Simulation summary

formula  symmetry  case  theory  remark  result
breakup of surface-bound CHC into adsorbed CH and a C adatom on the Si-terminated (011) face of IrSi (unit cell edges b < a < c)  -  -  optB88-vdW//rev-vdW-DF2  not checked against measurements  reaction energy with each species adsorbed separately 1.56 eV
gas-phase ion-pair formation e⁻ + tBuCl → CH3CClCH3⁺ + CH3⁻ + e⁻  -  parent molecule: tert-butyl chloride  CCSD(T)//ωB97X-D3(BJ)  not checked against measurements  Eth (thermochemical, 0 K) 10.92 eV
nitrided Si(110)/SiO2 stack  -  N atom (bonded to 3 Si at 1.73 to 1.74 Å; 2.7 Å into the amorphous SiO2 from the interface) in a stack  r2SCAN ΔSCF on HSE06 geometries  atoms' shifts narrowly missed their lab check; one small model of the interface  B.E. of the N 1s photoelectron line w.r.t. Ev of Si, after calibration to one measured line 397.85 eV
adsorbed HCOOH on bare Ru(0001)  -  0.99 intact molecules per nm²  r2SCAN+rVV10  this method missed its lab check; at best metastable, as a reacted form is lower in r2SCAN+rVV10  adsorption energy, negative when adsorption is favourable -1.01 eV
the aqueous conversion of [Co(C6H4NO2)(H2O)4]⁺ (octahedral, quartet, ligand bound by 1 carboxyl O and 1 ring N) to [Co(C6H4NO2)(H2O)3]⁺ (trigonal bipyramidal, quartet, ligand bound by 1 carboxyl O and 1 ring N)  -  balanced by liquid water; ligand, in any protonation state: picolinate  LC-ωPBE-D3(BJ)/SMD//B3LYP-D4 with no outer waters  not checked against measurements  ΔG° at 25 °C 12.8 kJ mol⁻¹
amorphous phase of Al2O3  -  one Kr atom, at the bottleneck of one simulation cell, within a ring of 5 Al and 5 O, centered 1.26 Å from the nearest atom of the unperturbed glass, shortest contact Kr···O 2.41 Å  rev-vdW-DF2 on r2SCAN+rVV10 geometries  not checked against measurements; a learned potential made the glass; bonds of the glass change  permeation activation energy EP (maximum along the most favorable pathway through the glass, measured from the free gas) 6.26 eV; ETS − E_min for diffusion (TS: highest point of the easiest path through the glass, min: lowest-energy site) 4.55 eV
an isolated pair of neutral Fe and Xe atoms  -  lowest electronic state found, head-on collision, by centre-of-mass energy  scalar-relativistic LDA  not checked against measurements  minimum internuclear distance at a collision energy of 1000 eV 0.621 Å; minimum internuclear distance at a collision energy of 3000 eV 0.4467 Å
quartz (silica)  P3_221, trigonal  H(i)-Zr(Si), charge 0, spin 1/2, about C1 symmetry, nucleus: O with 2 Si at 1.61 Å, 3.72 Å from the atom with the most spin  DD-PBE0 on HSE06 geometries  this charge is never the stable one  Fermi contact hyperfine coupling a_iso of ¹⁷O -20.5 MHz; oxygen-17 anisotropic hyperfine constant b, defined by A∥ = a + 2b -3.59 MHz; nuclear quadrupole coupling constant of ¹⁷O -5.76 MHz; local spin population from Voronoi analysis 0.038 electrons
planar-constrained hexagonal h-AlN with 25% of the cations replaced by Mg and 12.5% by Ta  -  wz (0001) in-plane lattice, ε∥ = +2%, 1 SQS, Al30Mg12Ta6N48  r2SCAN+rVV10  -  average Bader charge of Al 2.52 e; average Bader charge of Ta 2.53 e; average Bader charge of Mg 1.70 e; average Bader charge of N -2.32 e
polar o-phase (Pca21) HfO2 (110) film with 8 layers of metal ions and vacuum on both sides  -  polar along c, peroxide formed by adding 3 O to each face of the 36 Å² cell  r2SCAN+rVV10  not checked against measurements  mean bond length of peroxide O bound to 3 cations (at the face with the lower vacuum level) 2.16 Å; mean Bader charge of peroxide O bound to 3 cations (at the face with the lower vacuum level) -0.80 e
abstraction TiF4(g) + CH3(g) → TiF3(g) + CH3F(g)  -  -  r2SCAN-D4//ωB97X-D3(BJ)  the same calculation in ωB97M-V missed its lab check on activation energies; the saddle lies below the separated products  enthalpic barrier at 298 K from infinitely separated reactants along the doublet reaction path 96.8 kJ mol⁻¹
amorphous MoO3 slab with a surface OH density of 4.1 per nm², modeling the native oxide on molybdenum  -  dichlorobis(cyclopentadienyl)hafnium adsorbed, surface cell area 1.46 nm²  transition-state theory on rev-vdW-DF2//r2SCAN+rVV10  not checked against measurements; one patch of a glass that a learned potential made  Ea(molecular desorption, 250 °C) in the Arrhenius rate law 0.76 eV; log10 of the molecular desorption rate constant in s⁻¹ at 150 °C 9.2; log10 of the molecular desorption rate constant in s⁻¹ at 250 °C 11.0; log10 of the molecular desorption rate constant in s⁻¹ at 350 °C 12.2; log10 of the molecular desorption rate constant in s⁻¹ at 450 °C 13.0
single N-for-O substitution in an amorphous oxide with cation composition In:Ga:Zn = 5:1:3  -  charge +1, as N bonded to an O, with O bonded to In at 2.11 Å, In at 2.15 Å, Ga at 2.28 Å, and N bonded to Ga at 1.90 Å, In at 2.20 Å, In at 2.23 Å  DFT-r2SCAN  a learned potential made the glass  O–N bond length 1.539 Å; highest harmonic LVM wavenumber of the defect in a rigid host 773 cm⁻¹; q_Bader of that O -0.91 e; q_Bader of that N -0.93 e
InGaZnO4 (amorphous)  -  O atom (bonded to 2 In and 1 Ga; 2.97 Å from the defect) at an O vacancy holding two H (charge +2; as one H on metal and a hydroxyl; the missing O was bonded to 2 In and 1 Ga; nearest metals Ga at 1.8 Å, In at 2.1 Å, In at 3.0 Å, Ga at 3.7 Å and Ga at 3.7 Å)  DFT-r2SCAN  not checked against measurements; a learned potential made the glass; without the cell's charged background, about 0.2 eV higher per unit of positive charge; with the core hole its sign may differ  ΔEB(O 1s, initial state) with respect to the pristine-film O average 0.18 eV; initial-state ΔBE(O 1s) vs. the same atom without the defect 0.07 eV
Na adatom on free-standing 1H-MoS2 monolayer with a θ = 21.8° 5-7 tilt GB featuring S-S bonds  -  -  HSE06+rVV10 on r2SCAN+rVV10 geometries  the same calculation in r2SCAN+rVV10 missed its lab check  binding energy at the global-minimum site with respect to the free atom, positive if bound 2.72 eV; energy of the transition state for crossing the sheet, with the free atom as zero 0.69 eV; energy change from an adatom on the pristine sheet to the most stable site -1.25 eV; ΔETS for passing through the sheet (ref. adatom on pristine sheet) 2.15 eV
indium arsenide (InAs)  -  point defect Te(As), q = +1, defect density 1×10²⁰ cm⁻³, without phonon-carrier scattering  HSE06 (partly with r2SCAN force constants) + T-matrix and Boltzmann transport  the same calculation in r2SCAN missed its lab check on dopants that give free carriers; the defect's scattering is probably a little low  average phonon-defect scattering rate at 0.5 THz 0.026 ns⁻¹; average phonon-defect scattering rate at 1 THz 1.3 ns⁻¹; average phonon-defect scattering rate at 1.5 THz 25 ns⁻¹; average phonon-defect scattering rate at 2 THz 12 ns⁻¹
polar o-HfO2 with 6.25% of the cations replaced by Ti  -  (001)-oriented film, ε = -2% (biaxial), one Hf30Ti2O64 special quasirandom structure, monodomain, x1 along the long cell axis, x3 along P referenced to fluorite  DFT (LDA)  not checked against measurements  elastic tensor component C44 97 GPa; elastic tensor component C55 110 GPa; elastic tensor component C66 160 GPa
hydrogenated amorphous silicon carbon nitride (SiCN:H) with 39 at.% H (model composition Si36N22C28H54)  -  reaction Si-H + CH3OH → Si-OCH3 + H2 of one molecule with one Si-H bond, one site selected for low TS energy, d(Si–H) = 1.49 Å, attacked Si with 1 H, 2 N and 1 C neighbors, leaving H with 1 Si  r2SCAN+rVV10  barely checked against measurements; the glass is a bond-switching model; other bonds change too; probably about 0.2 eV too low, to judge by coupled cluster on molecules  saddle-point energy (isolated molecule + pristine glass taken as zero) 1.04 eV; activation barrier ΔE‡ referenced to the molecule's most stable precursor state at the bond 1.63 eV
bare Pnma-NiSi(010) (shortest cell edge along b)  -  surface Ni atom (bonded to 4 Si, and to Cl of the adsorbate; 0.2 Å above the adsorbate-free surface's top heavy atom) beside reacted AlMe2Cl (split into CH3AlCl (on Ni and Si) and CH3 (on Si)), surface coverage 0.89 nm⁻²  r2SCAN ΔSCF on r2SCAN+rVV10 geometries  its lab check passed, but had no case like this; the thin slab distorts; the surface is metastable, as it has a lower form; other products may be lower  Ni 2p3/2 binding energy shift relative to the substrate peak -0.94 eV; Ni 2p3/2 CLS in the initial-state approximation, relative to the substrate peak -0.88 eV; final-state term of ΔEB(Ni 2p3/2) relative to the substrate peak -0.06 eV
gas-phase reaction GeCl3(NEt2) → GeCl3 + NEt2  -  -  PBE0-D3(BJ)  -  initial-state Ge-N bond length for the ligand that is lost 1.794 Å; Σ(Wiberg-Mayer bond orders) to the leaving ligand 0.90; relaxed force constant of the bond that breaks 352 N/m; Bader fragment charge of the leaving ligand before dissociation -0.42 e; electronic dissociation energy with fragments kept at their geometries in the reactant 314 kJ mol⁻¹
OSiO/Rh(111)  -  -  rev-vdW-DF2  -  d(O_ads–Rh_surf), shortest 2.12 Å; d(Si_ads–Rh_surf), shortest 2.31 Å; internal O-Si bond length of the adsorbate 1.62 Å
silicon (Si)  -  Sn(Si)-Ga(Si), charge 0, spin 1/2, about C3v symmetry, nucleus: Si with 4 Si at 2.35 to 2.36 Å, 7.74 Å from the atom with the most spin, mean of 3 alike  DD-PBE0 on HSE06 geometries  probably depends on the cell's size  local spin population from Voronoi analysis 0.011 electrons
lone lithium adatom on suspended monolayer 1H-TaS2 with one oxygen dopant replacing an S atom of the upper face  -  landing site when arriving from above  rev-vdW-DF2  the same calculation in r2SCAN+rVV10 missed its lab check  height relative to the layer mid-plane (negative below) 2.60 Å
T-phase (P4mm) PbTiO3 (001) layer between two grounded Pd (001) contacts  -  16 cation planes thick, ending in TiO2 below and PbO above, fcc Pd strained to fit the film, abrupt single-domain model, at the top electrode  PBEsol on r2SCAN+rVV10 geometries  the same calculation in r2SCAN+rVV10 missed its lab check; carriers spilled into the film in r2SCAN+rVV10, so barriers and fields reflect a pinned band edge, not the interface; includes any change in the interface's bonding  electron barrier with polarization pointing away from the electrode minus that with it pointing toward the electrode 0.70 eV
amorphous SiO2 between Mo(110) electrodes with 1.8 more O per nm²  -  Si atom (bonded to 4 O at 1.61 to 1.62 Å; 5.3 Å into the amorphous SiO2 from the electrode's outer plane) in a stack  r2SCAN ΔSCF  atoms' shifts narrowly missed their lab check; one small model of the interface; the stack has a lower, rebuilt form; the oxide's binding energies are probably too high  binding energy of the silicon 2p core level from the Fermi energy, calibrated using one experimental line 103.64 eV
dissociative ionization of gaseous V(O)H into VO + H⁺ + 2 e⁻ by electron impact  -  -  PBE0-D3(BJ)//ωB97X-D3(BJ)  not checked against measurements  Eth (thermochemical, 0 K) 15.94 eV
cubic IrAl  Pm-3m, cubic  point defect Ir(i)  LAK + defect scattering theory  not checked against measurements; a host atom left its site as it relaxed; spin-orbit coupling would change it  specific residual resistivity (dilute limit) 83.2 μΩ cm per at.%
clean TiN(100) surface  -  reaction BuPO3H2 → O2P(OH)Bu* + H* (by O-H scission, with the H going to the surface's N; BuPO3H2 = butylphosphonic acid), 1.16 nm² supercell, gas pressure 10 Pa  transition-state theory on optB88-vdW//r2SCAN+rVV10  r2SCAN+rVV10 missed its lab check on sticking probabilities; no saddle was found; the adsorbed molecule has all but reacted; the product can fall back, so it assumes a further step that takes 1 s  log10 of the net rate per site in s⁻¹ at 150 °C, ignoring competing reactions 4.3; log10 of the net rate per site in s⁻¹ at 250 °C, ignoring competing reactions 4.3; log10 of the net rate per site in s⁻¹ at 350 °C, ignoring competing reactions 3.9; log10 of the net rate per site in s⁻¹ at 450 °C, ignoring competing reactions 1.5
cubic Zr3Al  Pm-3m, cubic  point defect Cl(i)  RPBE  not checked against measurements  formation energy relative to the most stable Cl site in the extreme Zr-rich limit, where a native defect has zero formation energy 0.85 eV; formation energy relative to the most stable Cl site in the extreme Al-rich limit, where a native defect has zero formation energy 0.67 eV; formation energy relative to the most stable Cl site, at the midpoint of the chemical potential range 0.48 eV
gaseous GeEt2⁻  -  doublet, anion of: diethylgermanium  ωB97X-D3(BJ)  -  distance between the central Ge atom and a coordinating C atom 2.050 Å; ∠C–Ge–C 94 °
In-substituted wurtzite Ga0.75Sc0.25N (8.33% cation-site substitution)  -  σ = 0, Ga32Sc12In4N48 SQS (one configuration), homogeneous P reversal, wurtzite → h-BN-like → inverted wurtzite  DFT-PBEsol  not checked against measurements  polarization reversal barrier 241.9 meV per formula unit; ΔE(reversed − initial), same dopant site occupancy 5.1 meV per formula unit; spontaneous polarization Ps (half the switched charge along c) 119.6 μC/cm2
gaseous Sb(SiH3)⁻  -  anion of: (silyl)antimony  ωB97M-V//ωB97X-D3(BJ)  -  ground state multiplicity M 2